Crystal, Space group, Case, Method, Cell volume per atom [Å³/atom]
Sc3CoPt2, P4/mmm, -, CHGNet 0.3.0 (machine-learned potential), 17.1
Mn2CrI6, "C2/m, no. 12", -, r²SCAN+rVV10, 33.5
CaCd, Pnma, -, r2SCAN, 29.8
Lu2C2N4O, "C2/c, no. 15", -, r2SCAN, 11.3
CaGeTe2, "Fd-3m, no. 227", -, r2SCAN, 30.0
HfCaN2, "I4_1/amd, no. 141", -, PBEsol, 12.7
Si7C, "Pm, no. 6", -, r2SCAN, 17.3
CuHfSi2, "P4/nmm, no. 129", -, r2SCAN, 15.1
MgPtSn, F-43m, -, SCAN+rVV10, 20.1
ZnMg3CsPAs2, "Pmm2, no. 25", biaxially strained by -0.5% in the (010) plane, GAM, 26.5
Rb2KCs3O6, "Imm2, no. 44", -, r2SCAN, 24.0
RuCr2, "Fd-3m, no. 227", under 1.5 GPa pressure, PBEsol, 11.8